DFT results

Tricarbonyl(trimethylenemethane)ruthenium adsorbed on non-crystalline SiO2 with 4.1 surface OH groups per square nanometer (1.45 nm² surface unit cell) was studied in transition-state theory on ωB97M-V//r²SCAN+rVV10 (remark: not checked against measurements; one patch of a glass that a learned potential made; the reference surface relaxed to a lower form; the slab has a lower form), where its Arrhenius parameter Ea of molecular desorption at 250 °C equals 0.77 eV, its log10 of the first-order rate constant for molecular desorption in s⁻¹ at 150 °C equals 8.4, its log10 of the first-order rate constant for molecular desorption in s⁻¹ at 250 °C equals 10.2, its log10 of the first-order rate constant for molecular desorption in s⁻¹ at 350 °C equals 11.4 and its log10 of the first-order rate constant for molecular desorption in s⁻¹ at 450 °C equals 12.2.